WVTaSi6(100) surface (Fmm2), thickness t = 9.1 Å by r2SCAN meta-GGA => density of states within about 0.2 eV of the Fermi level 0.520 states/eV per atom
Sn3HgSbAs(100) surface (P21/m), thickness t = 8.7 Å by r2SCAN meta-GGA => density of states within about 0.2 eV of the Fermi level 0.342 states/eV per atom
Al3Ga2Mg2(100) surface (C2/m), thickness t = 14.2 Å by r2SCAN meta-GGA => density of states within about 0.2 eV of the Fermi level 0.337 states/eV per atom
In3Cu2Y3(10-10) surface (P-62m), thickness t = 6.5 Å by HSE03 (remark: doubtful) => density of states within about 0.2 eV of the Fermi level 0.947 states/eV per atom